When Ag2HgSiSeTe3 (Cm) is calculated with LDA, the modulus of rigidity (Hill average) is 15.30 GPa, the Young's modulus (Voigt–Reuss–Hill average) is 41.55 GPa, the Poisson's ratio from the Hill-averaged bulk and shear moduli is 0.358, the polycrystalline longitudinal sound velocity is 3.242 km/s, the polycrystalline transverse sound velocity is 1.525 km/s and the Debye characteristic temperature from elastic data is 167.1 K.

When monoclinic Ba₃Hf₂S₈Sr (C2, monoclinic) is calculated with PET-OMat-S (machine-learned potential), the modulus of rigidity (Hill average) is 10.87 GPa, the Young's modulus (Voigt–Reuss–Hill average) is 28.86 GPa, the Poisson's ratio from the Hill-averaged bulk and shear moduli is 0.328, the polycrystalline longitudinal sound velocity is 3.159 km/s, the polycrystalline transverse sound velocity is 1.599 km/s and the Debye characteristic temperature from elastic data is 169.8 K.

We ran SevenNet-l3i5 (machine-learned potential) on orthorhombic Ca₂N₂PdPt (Pmmm, orthorhombic) and found that its modulus of rigidity (Hill average) is 37.93 GPa, its Young's modulus (Voigt–Reuss–Hill average) is 99.19 GPa, its Poisson's ratio from the Hill-averaged bulk and shear moduli is 0.308, its polycrystalline longitudinal sound velocity is 4.497 km/s, its polycrystalline transverse sound velocity is 2.371 km/s and its Debye characteristic temperature from elastic data is 308.1 K.

We ran MACE-MPA-0 (machine-learned potential) on RhCu4 (I4/m) and found that its modulus of rigidity (Hill average) is 51.73 GPa, its Young's modulus (Voigt–Reuss–Hill average) is 139.4 GPa, its C11 is 208.6 GPa, its C12 is 116.4 GPa, its C13 is 134.0 GPa and its C33 is 183.6 GPa.

We ran N12 on Al2NP (R3m) and found that its modulus of rigidity (Hill average) is 58.85 GPa, its Young's modulus (Voigt–Reuss–Hill average) is 151.2 GPa, its C11 is 181.8 GPa, its C12 is 60.38 GPa, its C13 is 76.44 GPa and its C33 is 290.8 GPa.

We ran PET-MAD-S 1.6 (machine-learned potential) on trigonal CGa₂NZr₄ (P3̄m1, trigonal) and found that its modulus of rigidity (Hill average) is 95.76 GPa, its Young's modulus (Voigt–Reuss–Hill average) is 230.5 GPa, its C11 is 256.2 GPa, its C12 is 71.08 GPa, its C13 is 67.11 GPa and its C33 is 243.1 GPa.

When Hf3C2P (P-3m1) is calculated with SevenNet-0 (machine-learned potential), the modulus of rigidity (Hill average) is 109.5 GPa, the Young's modulus (Voigt–Reuss–Hill average) is 272.6 GPa, the C11 is 316.2 GPa, the C12 is 87.74 GPa, the C13 is 127.1 GPa and the C33 is 291.1 GPa.

When tetragonal Ag₂HfPd₆Zr₃ (I4mm, tetragonal) is calculated with SevenNet-0 (machine-learned potential), the modulus of rigidity (Hill average) is 24.12 GPa, the Young's modulus (Voigt–Reuss–Hill average) is 68.49 GPa, the largest normal-mode wavenumber at the simulation cell's Brillouin-zone center is 182.8 1/cm, the ΔH_mix relative to Hf₂Pd₃Ag (P4mm) and Zr₂Pd₃Ag (P4mm) is -4.549 meV per atom, the Poisson's ratio from the Hill-averaged bulk and shear moduli is 0.420 and the polycrystalline longitudinal sound velocity is 4.154 km/s.

We ran PET-OMAD-S (machine-learned potential) on cubic Pd₇Zn (Fm3̄m, cubic) and found that its modulus of rigidity (Hill average) is 46.77 GPa, its Young's modulus (Voigt–Reuss–Hill average) is 129.3 GPa, its C11 is 212.7 GPa, its C12 is 168.3 GPa, its C44 is 76.56 GPa and its Poisson's ratio from the Hill-averaged bulk and shear moduli is 0.382.

When rhombohedral Cd₂Hg₅Te₇ (R3m, rhombohedral) is calculated with Stillinger-Weber (force field), the modulus of rigidity (Hill average) is 15.89 GPa, the Young's modulus (Voigt–Reuss–Hill average) is 42.38 GPa, the C11 is 65.70 GPa, the C12 is 31.90 GPa, the C13 is 29.61 GPa and the C33 is 67.85 GPa.

When trigonal Cu₂Ga₂ScY (P3̄m1, trigonal) is calculated with SevenNet-0 (machine-learned potential), the modulus of rigidity (Hill average) is 28.11 GPa, the Young's modulus (Voigt–Reuss–Hill average) is 75.61 GPa, the C11 is 145.3 GPa, the C12 is 83.46 GPa, the C13 is 54.87 GPa and the C33 is 90.04 GPa.

When monoclinic Ag₄CoSn (C2/m, monoclinic) is calculated with PET-OMat-S (machine-learned potential), the modulus of rigidity (Hill average) is 22.74 GPa, the Young's modulus (Voigt–Reuss–Hill average) is 62.76 GPa, the Poisson's ratio from the Hill-averaged bulk and shear moduli is 0.380, the polycrystalline longitudinal sound velocity is 3.499 km/s, the polycrystalline transverse sound velocity is 1.541 km/s and the Debye characteristic temperature from elastic data is 199.1 K.

When rhombohedral CLiTi₂ (R3m, rhombohedral) is calculated with PET-OMat-S (machine-learned potential), the modulus of rigidity (Hill average) is 28.49 GPa, the Young's modulus (Voigt–Reuss–Hill average) is 74.04 GPa, the C11 is 195.2 GPa, the C12 is 54.05 GPa, the C13 is 18.01 GPa and the C33 is 68.21 GPa.

When orthorhombic Ir₃Mo₄Pt (Fmm2, orthorhombic) is calculated with SevenNet-l3i5 (machine-learned potential), the modulus of rigidity (Hill average) is 84.85 GPa, the Young's modulus (Voigt–Reuss–Hill average) is 232.8 GPa, the Poisson's ratio from the Hill-averaged bulk and shear moduli is 0.372, the polycrystalline longitudinal sound velocity is 5.124 km/s, the polycrystalline transverse sound velocity is 2.315 km/s and the Debye characteristic temperature from elastic data is 314.1 K.

When tetragonal CaN₄Si₂Zn (I4̄, tetragonal) is calculated with PBEsol, the modulus of rigidity (Hill average) is 74.20 GPa, the Young's modulus (Voigt–Reuss–Hill average) is 193.0 GPa, the C11 is 314.9 GPa, the C12 is 100.5 GPa and the C13 is 143.3 GPa.

When tetragonal AuIn₂Sc₃ (P4/mmm, tetragonal) is calculated with PET-OMat-S (machine-learned potential), the modulus of rigidity (Hill average) is 35.86 GPa, the Young's modulus (Voigt–Reuss–Hill average) is 92.43 GPa, the C11 is 103.4 GPa, the C12 is 53.59 GPa, the C13 is 61.58 GPa and the C33 is 95.31 GPa.